cubic TiRh [Pm3̄m] (in the TiCo lattice) was studied in r²SCAN, where its near-Fermi-level density of states (DOS, window half-width ≈ 0.2 eV) equals 1.186 states/eV per atom and its ⟨vF⟩ equals 3.960 10⁵ m/s.
ZnGa2As2 [Cmmm] was studied in LDA (remark: doubtful: the k-mesh, or the interpolation on it, may be too coarse), where its near-Fermi-level density of states (DOS, window half-width ≈ 0.2 eV) equals 0.383 states/eV per atom.
Within WC, trigonal AgCu [P3m1] is found to have a near-Fermi-level density of states (DOS, window half-width ≈ 0.2 eV) of 0.288 states/eV per atom and a ⟨vF⟩ of 11.17 10⁵ m/s.
Within rev-vdW-DF2, orthorhombic SnSiC₂ [Pmm2] is found to have a near-Fermi-level density of states (DOS, window half-width ≈ 0.2 eV) of 0.341 states/eV per atom and a ⟨vF⟩ of 6.921 10⁵ m/s.
Within LAK, CrMoN2 [P63/mmc] (remark: doubtful) is found to have a near-Fermi-level density of states (DOS, window half-width ≈ 0.2 eV) of 0.623 states/eV per atom.
Within revPBE, rhombohedral Pb₂GeSi [R3m] is found to have a near-Fermi-level density of states (DOS, window half-width ≈ 0.2 eV) of 0.159 states/eV per atom and a ⟨vF⟩ of 6.502 10⁵ m/s.
cubic Ni₂RuGe [Fm3̄m] was studied in MS2, where its near-Fermi-level density of states (DOS, window half-width ≈ 0.2 eV) equals 1.002 states/eV per atom and its ⟨vF⟩ equals 2.288 10⁵ m/s.
monoclinic Ta₂NbCN₂ [Pm] ((100) biaxial strain, ε∥ = +3%, ε⊥ = 0) was studied in LDA, where its near-Fermi-level density of states (DOS, window half-width ≈ 0.2 eV) equals 0.241 states/eV per atom.
A sheet of Mo2ReS3Se3 was studied in LDA+SOC (remark: doubtful: the average over energy may be far from the value at the Fermi level itself, and can even change the other way), where its near-Fermi-level density of states (DOS, window half-width ≈ 0.2 eV) equals 0.542 states/eV per atom.
NbN [P63mc] was studied in PW91, where its near-Fermi-level density of states (DOS, window half-width ≈ 0.2 eV) equals 0.303 states/eV per atom and its ⟨vF⟩ equals 3.229 10⁵ m/s.
monoclinic Zr₂Ti₃N₅ [C2/m] (+1% [001] uniaxial strain) was studied in GGA-PBEsol, where its near-Fermi-level density of states (DOS, window half-width ≈ 0.2 eV) equals 0.401 states/eV per atom, its E_strain equals 1.159 meV/atom and its stress along the uniaxial loading direction (positive for tension) equals 3.618 GPa.
orthorhombic Pd₄Co₂Si₃ [Amm2] was studied in LDA, where its near-Fermi-level density of states (DOS, window half-width ≈ 0.2 eV) equals 0.653 states/eV per atom and its highest spin magnetic moment among all atomic sites equals 0.000 μB.
Within r2SCAN+SOC, tetragonal LaAlGe [I4₁md] is found to have a near-Fermi-level density of states (DOS, window half-width ≈ 0.2 eV) of 0.188 states/eV per atom.
Within PW91, trigonal SnC [P3m1] is found to have a near-Fermi-level density of states (DOS, window half-width ≈ 0.2 eV) of 0.106 states/eV per atom.
tetragonal Zn₃Ge₂ [P4/mbm] was studied in LDA, where its near-Fermi-level density of states (DOS, window half-width ≈ 0.2 eV) equals 0.356 states/eV per atom.
NbSn2Se6 [C2/m] was studied in LDA, where its near-Fermi-level density of states (DOS, window half-width ≈ 0.2 eV) equals 0.275 states/eV per atom.
Within LDA, SnGe [F-43m] (-1.5% biaxial strain in the (110) plane) is found to have a near-Fermi-level density of states (DOS, window half-width ≈ 0.2 eV) of 0.042 states/eV per atom, an E_strain of 4.426 meV/atom and an average in-plane normal stress (+ tensile, − compressive) of -1.714 GPa.
Within PBE+D3(BJ), rhombohedral SbBNAs [R3m] (remark: doubtful) is found to have a near-Fermi-level density of states (DOS, window half-width ≈ 0.2 eV) of 0.229 states/eV per atom and a ⟨vF⟩ of 10.85 10⁵ m/s.
NaCl-type SnSb was studied in r²SCAN, where its near-Fermi-level density of states (DOS, window half-width ≈ 0.2 eV) equals 0.385 states/eV per atom, its ⟨vF⟩ equals 14.47 10⁵ m/s, its shear modulus (VRH average) equals 31.17 GPa, its aggregate Young's modulus Y (VRH) equals 79.24 GPa, its elastic stiffness constant C11 equals 132.8 GPa and its elastic stiffness constant C12 equals 20.08 GPa.
Within LAK, Zr2Ga [I4/mcm] is found to have a near-Fermi-level density of states (DOS, window half-width ≈ 0.2 eV) of 0.930 states/eV per atom.
Within LDA, tetragonal IrMn [P4/mmm] (uniaxially strained by +3% along [110], zero transverse strain) is found to have a near-Fermi-level density of states (DOS, window half-width ≈ 0.2 eV) of 1.155 states/eV per atom, a ⟨vF⟩ of 4.396 10⁵ m/s, a spin polarization near the Fermi level of 5.04 % and a stress along the uniaxial loading direction (positive for tension) of 15.29 GPa.
Within LAK, FeNiSbBr [P3m1] (remark: doubtful) is found to have a near-Fermi-level density of states (DOS, window half-width ≈ 0.2 eV) of 0.969 states/eV per atom, a ⟨vF⟩ of 1.669 10⁵ m/s, a spin polarization near the Fermi level of -56.38 % and a highest spin magnetic moment among all atomic sites of 3.044 μB.
Within SCAN, hcp Hf [P6₃/mmc] is found to have a near-Fermi-level density of states (DOS, window half-width ≈ 0.2 eV) of 0.707 states/eV per atom.
InNaO [P4/mmm] was studied in GGA-PBEsol, where its near-Fermi-level density of states (DOS, window half-width ≈ 0.2 eV) equals 0.220 states/eV per atom and its ⟨vF⟩ equals 5.517 10⁵ m/s.